Simulation summary

crystal	system	theory	remark	increase in I_IR per cell, reported as one line of the same peak amplitude [km/mol]
Si(100)-(2×1), with one OH and one H on each dimer, and every OH on the same side of the row	gain peak (mostly the O-H stretch of OH bonded to Hf and Si) in the infrared difference spectrum (after less before, reacting groups only, field normal to the surface, 20 cm-1 line width) of the step O-H* + HfCl4 → O-HfCl3* + HCl, 1.2 nm² cell	r2SCAN+rVV10	not checked against measurements; this method's intensities are noisy on Si and Ge, and weak ones by twofold or more; the product may have lower forms	28